Computed values

Formula & Space group & System & Functional & Remark & Result & experiment \\
\hline
Cd3HgZn2Se6 & P3m1, trigonal & -0.75% (0001) biaxial strain & PBE & - & cell parameter a 4.231 Å; c 21.24 Å; volumetric mass density 5.761 g cm⁻³; mean nearest-neighbour (NN) spacing 2.578 Å; smallest first-neighbour distance of mercury 2.674 Å; maximum first-shell bond length around mercury 2.688 Å & - \\
Ga3AlP2Sb2 & Amm2 & - & PBE & - & volumetric mass density 4.469 g cm⁻³; mean nearest-neighbour (NN) spacing 2.492 Å; cell parameter a 4.137 Å; unit-cell parameter b 8.276 Å; c 11.76 Å; mean distance d_avg of the 4 nearest atoms from the Sb site 2.632 Å & - \\
ScZn2S3F & P-6m2 & - & PBE & - & calculated minimum direct band gap 1.700 eV & - \\
Zr3MoSi4 & Pm & on the lattice of Ti3MoSi4 & PBE & - & density of electronic states g(E) within roughly 0.2 eV on either side of the Fermi level 0.505 states/eV per atom & - \\
CsCl-type CoAl & - & P = 15 GPa & revPBE & - & V/N 10.9 Å3/atom & - \\
zinc-blende AlP & - & shear strain of +3.38% between the [110] and [001] directions & PBE & - & strain energy Es 4.524 meV atom⁻¹; shear stress τ 2.028 GPa & - \\
SnSi3C2Ge2 & Pm, monoclinic & +0.8% (010) biaxial strain & PBEsol & - & density of electronic states g(E) within roughly 0.2 eV on either side of the Fermi level 0.076 states/eV per atom; strain energy Es 1.685 meV atom⁻¹; mean in-plane stress (negative in compression) 2.061 GPa & - \\
monoclinic GaAlO3 & - & -1.2% (010) biaxial strain & PBE & - & V/N 10.0 Å3/atom & - \\
GeSSe & P3m1 & - & PBE+D3(BJ) & - & stiffness matrix element C33 33.84 GPa; stiffness matrix element C44 11.22 GPa & - \\
zinc-blende CdTe & F-43m & -3% uniaxial strain along [111] & HSE06@PBE & - & calculated minimum direct band gap 1.163 eV & unstrained CdTe (sphalerite, F-43m): band gap = 1.5 eV (at Γ) \\
Y3ScO6 & R3, rhombohedral & +0.5% (10-10) biaxial strain & PBEsol & - & strain perpendicular to the (10-10) plane -0.415 % & - \\
perovskite YCrO3 & - & +1.5% (001) biaxial strain & PBEsol & not the ground state & magnetization M 0.60 μB/atom & - \\
C15 ZrZn2 & Fd-3m, cubic & - & MS2 & - & density of electronic states g(E) within roughly 0.2 eV on either side of the Fermi level 1.260 states/eV per atom & - \\
YAlO3 & Imma, orthorhombic & - & LDA & - & calculated VBM–CBM gap 4.31 eV & - \\
CaCO3 & Pnma & -1.6% biaxial strain in the (001) plane & PET-OMat-S (machine-learned potential) & - & strain energy Es 1.790 meV atom⁻¹; mean in-plane stress (negative in compression) -1.371 GPa & - \\
CdMg3S3Te & P3m1, trigonal & -1% (0001) biaxial strain & HSE06@PBE & - & calculated VBM–CBM gap 1.67 eV & - \\